crystal & system & theory & remark & spin-up resistance-area product [fΩ m²] & spin-down areal resistance [fΩ m²] \\
\hline
Co at the Σ9 (114)[1-10] symmetric tilt boundary in face-centred cubic Ir & substitutional at Ir site, 0.8 solute atoms/nm² & r²SCAN + Landauer transport & this method missed its lab check on pure metals' clean boundaries; a lower structure may exist; what a magnetic solute adds depends strongly on the functional; the functionals differ on the solute's moment; may not be converged & 1.13 & 1.12 \\
fcc Cu Σ7(321)[-111] symmetric tilt GB with Ru solute & substitutional at Cu site, 1.05 solute atoms/nm² & PBEsol + Landauer transport & the same calculation in r2SCAN missed its lab check on pure metals' clean boundaries; what a magnetic solute adds depends strongly on the functional; the functionals differ on the solute's moment; may not be converged; its magnetic state is unsure & 0.654 & 0.654 \\
TaN (32-54) twin boundary (WC type) & - & LDA + Landauer transport & the same calculation in r2SCAN missed its lab check on pure metals' clean boundaries; sensitive to the cell, as the crystal has few channels; its magnetic state is unsure & 64.9 & 64.9 \\